Calculated properties

r2SCAN+rVV10 gives a slab model of the orthorhombic Pca21 ZrO2 (001) surface (free-standing, 2 cation layers) (polar direction c, per 27 Å² cell the positive surface gains 1 F⁻ and the negative has 1 O exchanged for 1 F, face signs follow the as-cut polarization) (remark: not checked against measurements; the film left that phase as it relaxed, and what it became depends on the search) a mean bond length of F bound to 1 cation (at the polarization's positive face) of 1.91 Å, a mean Bader charge of F bound to 1 cation (at the polarization's positive face) of -0.70 e, an avg. O bond length (O CN = 2, positive polar face) of 1.96 Å, a mean Bader charge qB of μ_2-O at the surface on the positive side of the polarization of -1.21 e, an avg. O bond length (O CN = 3, positive polar face) of 2.17 Å and a mean Bader charge qB of μ_3-O at the surface on the positive side of the polarization of -1.26 e.